r²SCAN gives tetragonal ruthenium dioxide (P42/mnm) (+3% shear strain between [110] and [001]) a mean nearest-neighbour (NN) spacing of 1.936 Å, a shortest O–neighbor distance in the first coordination shell of 1.936 Å and a distance from O to its farthest first-shell neighbor of 1.998 Å.

r²SCAN gives La3Ru2Ge3 (C2/m) (+2% biaxial strain in the (010) plane, other dimensions held) a mean nearest-neighbour (NN) spacing of 2.730 Å, a shortest Ge–neighbor distance in the first coordination shell of 2.404 Å and a distance from Ge to its farthest first-shell neighbor of 3.833 Å.

r²SCAN gives tetragonal Cu2NiIr3 (P4mm) (on the lattice of Co3NiCu2) a mean nearest-neighbour (NN) spacing of 2.442 Å and an avg. NN distance at the Ir site (12 neighbors) of 2.528 Å.

HSE predicts that InGa4P4Sb (Imm2) (+2% biaxial strain in the (001) plane, other dimensions held) has a mean nearest-neighbour (NN) spacing of 2.443 Å, a shortest Sb–neighbor distance in the first coordination shell of 2.661 Å and a distance from Sb to its farthest first-shell neighbor of 2.741 Å.

r²SCAN gives rhombohedral Ni2Ir2Ru3 (R-3m) (+2% biaxial strain in the (10-10) plane, other dimensions held) a mean nearest-neighbour (NN) spacing of 2.628 Å, a shortest Ni–neighbor distance in the first coordination shell of 2.615 Å and a distance from Ni to its farthest first-shell neighbor of 2.715 Å.

r²SCAN predicts that cubic In2Ir (Fm-3m) (on the lattice of IrPb2) has a mean nearest-neighbour (NN) spacing of 2.875 Å and an avg. NN distance at the In site (4 neighbors) of 2.875 Å.

r²SCAN predicts that orthorhombic BiPtSe (Pmn21) (+2.25% shear strain between [001] and [100]) has a mean nearest-neighbour (NN) spacing of 2.643 Å, a shortest Pt–neighbor distance in the first coordination shell of 2.594 Å and a distance from Pt to its farthest first-shell neighbor of 2.750 Å.

r²SCAN predicts that cubic SbTe (Fm-3m) (on the lattice of AsTe) has a mean nearest-neighbour (NN) spacing of 2.951 Å and an avg. NN distance at the Sb site (6 neighbors) of 2.951 Å.